Computed values

PBEsol gives hexagonal PdTe (biaxially strained by -1.2% in the (10-10) plane) (remark: without LO-TO splitting) a highest zone-center phonon frequency of 199 cm-1.

optB88-vdW gives ordered MgS0.25Te0.75 (Cm, monoclinic) a volume of 31 Å³/atom.

PBEsol gives AlBAs2 (P-4m2) a lowest optical phonon at the zone centre (negative if imaginary) of 116.9 cm⁻¹, a mean lattice thermal conductivity at 300 K of 77.18 W/(m K), a lattice thermal conductivity across the c axis at 300 K of 83.96 W/(m K), a lattice thermal conductivity along the c axis at 300 K of 63.61 W/(m K) and a mean lattice thermal conductivity at 300 K with a single isotope of each element of 78.31 W/(m K).

r2SCAN predicts that NbFe2In (Fm-3m, cubic) (biaxially strained by -1% in the (110) plane) has a volume of 14 Å³/atom.

r2SCAN+SOC predicts that ReRh2 (Cmcm, orthorhombic) has a density of states within about 0.2 eV of the Fermi level of 0.616 states/eV per atom.

WC predicts that CsMgCuSe2 (Cmme, orthorhombic) has a computed smallest direct gap of 2.081 eV.

PBEsol gives Pb4MgS5 (R-3m, rhombohedral) (at a pressure of 1 GPa) a volume of 24 Å³/atom.

r2SCAN+D3(BJ)-ATM gives Pt3CuAl2 (P3m1, trigonal) (biaxially strained by +3.6% in the (0001) plane) a density of states within about 0.2 eV of the Fermi level of 0.472 states/eV per atom, an energy relative to the unstrained cell of 29.48 meV/atom and a mean in-plane stress, positive in tension of 8.075 GPa.

r2SCAN+D3(BJ) gives ZnIn2GeO6 (P-3m1, trigonal) a lowest optical phonon at the zone centre (negative if imaginary) of -35.21 cm⁻¹.

r2SCAN gives MgAgZn (P-6m2, hexagonal) a volume of 17 Å³/atom.

r2SCAN predicts that NaSrAlH6 (F-43m, cubic) (shear strain of +4.5% between the [001] and [110] directions) has a mean distance to the nearest neighbour of 1.918 Å, a shortest distance from Na to its first shell of neighbours of 2.568 Å and a longest distance from Na to its first shell of neighbours of 2.676 Å.

LDA gives Nb2Ti3Ir (R-3m, rhombohedral) a computed band gap of 0.0 eV.

r2SCAN predicts that CaBi2S4 (Cmcm, orthorhombic) has a hole mass (harmonic mean over directions) of 0.632 m_e.

HSE06 predicts that Rb2Al2SiGe (Amm2, orthorhombic) has a computed band gap of 0.7 eV.

LDA predicts that TaGa (Cmcm, orthorhombic) has a density of states within about 0.2 eV of the Fermi level of 0.224 states/eV per atom and a mean Fermi velocity of 5.217 10⁵ m/s.

r2SCAN predicts that CdPbS2 (P4/mmm) (remark: without LO-TO splitting) has a highest zone-center phonon frequency of 179 cm-1.

HISS gives VZn3 (Fm-3m, cubic) a lowest optical phonon at the zone centre (negative if imaginary) of 155.0 cm⁻¹.

PET-OMAD-S (machine-learned potential) predicts that TaRh2 (Cmmm, orthorhombic) ((001) biaxial strain, ε_∥ = +1.6%, ε_⊥ = 0) has a lowest optical phonon at the zone centre (negative if imaginary) of 80.13 cm⁻¹.

r2SCAN predicts that TiSi3C4 (R3m, rhombohedral) (at a pressure of 16 GPa) (remark: without LO-TO splitting) has a highest zone-center phonon frequency of 945 cm-1.

r2SCAN predicts that MgCdGe2P4 (I-4) has an elastic constant C13 of 58.53 GPa, an elastic constant C33 of 95.20 GPa, an elastic constant C44 of 51.48 GPa, a Poisson's ratio (Hill average) of 0.282, a longitudinal speed of sound in a polycrystal of 5.705 km/s and a transverse speed of sound in a polycrystal of 3.144 km/s.

SevenNet-l3i5+D3(BJ) (machine-learned potential) gives Li2TiCl6 (R-3, rhombohedral) a volume of 21 Å³/atom.

PBEsol gives Cs2TiIBr4Cl (I4mm, tetragonal) (remark: doubtful) a mean electronic relative permittivity of 4.318 and a long-wavelength refractive index (mean over directions) of 2.078.

PBEsol predicts that Al2CS (P-4m2, tetragonal) (shear strain of +2.25% between the [001] and [110] directions) has an energy relative to the unstrained cell of 1.981 meV/atom and a shear stress of 1.859 GPa.

MACE-MPA-0 (machine-learned potential) predicts that Nb4InAlC2 (P-6m2, hexagonal) (remark: without LO-TO splitting) has a highest zone-center phonon frequency of 529 cm-1.